DFT results

## bare TiN(100), reaction RuO4 → RuO3* + O* at a full inhibitor layer of trimethoxy(phenyl)silane (bound by SiPh(OMe)3 → SiC8H11O2* + CH3O*; 1.1 per nm²), less one molecule per cell,, 1.78 nm² cell
rev-vdW-DF2//r²SCAN+rVV10 results
remark: not checked against measurements; other bonds change too
reaction energy (from the separated reactants to the adsorbed products): -7.83 eV

## transfer of one bromine atom from adsorbed MoOBr₂ to the Mo/N-terminated β-Mo₂N(001) surface to leave adsorbed MoOBr
optB88-vdW//rev-vdW-DF2 results
remark: this method puts whole depositions too far uphill
reaction energy (each species adsorbed separately): -0.94 eV

## amorphous SiO2 with 4.1 OH per nm², reaction [C6H4N3]* + RuO4 → [C6H4N3]O2RuO2* at a full inhibitor layer of benzotriazole (bound by benzotriazole + OH* → C6H4N3* + H2O; 2.1 per nm²), less one molecule per cell,, 1.45 nm² cell
HSE06-D3(BJ)//r²SCAN+rVV10 results
remark: not checked against measurements; one patch of a glass that a learned potential made; the reference layer relaxed to a lower form; the slab has a lower form
reaction energy (from the separated reactants to the adsorbed products): -1.68 eV

## conversion of adsorbed Hf(NH)I to adsorbed Hf(HI)N on the Hf/N-terminated HfN(100) surface
rev-vdW-DF2 results
remark: this method puts whole depositions too far uphill; the program warned about an electronic state
reaction energy (each species adsorbed separately): 3.08 eV

## bare NiSi(010) slab cut from the Pnma cell with b as its shortest edge, reaction HfCl4 → HfCl3* + Cl* at a full inhibitor layer of butanethiol (bound by BuSH → C4H9S* + H*; 4.4 per nm²), less one molecule per cell,, 1.13 nm² of surface per supercell
r²SCAN+rVV10 results
remark: not checked against measurements; other bonds change too; the reference layer relaxed to a lower form; the slab has a lower form
reaction energy (from the separated reactants to the adsorbed products): -0.84 eV

## *AlFI → *AlF + *I on the Al/Ni-terminated NiAl(110) facet
rev-vdW-DF2 results
remark: this method puts whole depositions too far uphill
reaction energy (each species adsorbed separately): -0.05 eV

## (2×1) Si(100) with one chlorine atom chemisorbed on each atom of the surface dimers, etch step (*Si)2(*SiCl)Si• + CCl4(g) → (*Si)2(*SiCl)SiCl + CCl3(g) (the dangling bond taking Cl from CCl4), simulation box with 1.18 nm² in-plane area
rev-vdW-DF2//r²SCAN+rVV10 results
remark: not checked against measurements
reaction energy (from the separated reactants to the separated products): -1.20 eV
reaction energy (from the separated reactants to the adsorbed products, before desorption): -1.45 eV
desorption energy of the gaseous product: 0.25 eV

## bare W(110), reaction MoOCl4 → MoOCl3* + Cl* at a full inhibitor layer of butylphosphonic acid (bound by BuPO3H2 → PC4H10O3* + ½ H2; 5.4 per nm²), 1.48 nm² cell
rev-vdW-DF2//r²SCAN+rVV10 results
remark: not checked against measurements; includes a rearrangement of the surface; the inhibitors move aside, over an unknown barrier
reaction energy (from the separated reactants to the adsorbed products): -0.98 eV

## the reaction CH3CCH* → CH3CC* + H* on Si-terminated Mo3Si(110)
rev-vdW-DF2 results
remark: not checked against measurements
reaction energy (each species adsorbed separately): 0.60 eV

## reaction Ru(cyclo[CH2CHCHCHCHCH])(cymene)* → Ru(cymene)* + cyclo[CH2CHCHCHCHCH]* on Ru(10-15), cymene: p-cymene
r²SCAN+rVV10//rev-vdW-DF2 results
remark: this method puts whole depositions too far uphill
reaction energy (each species adsorbed separately): -0.73 eV

## the reaction MoH2* + H* → MoH* + H2* on Mo(111)
optB88-vdW//rev-vdW-DF2 results
remark: this method puts whole depositions too far uphill
reaction energy (each species adsorbed separately): 1.03 eV

## decomposition SiH₃F* → SiH₃* + F* over Si-terminated IrSi(011), indexed with b < a < c
rev-vdW-DF2 results
remark: not checked against measurements
reaction energy (each species adsorbed separately): -1.66 eV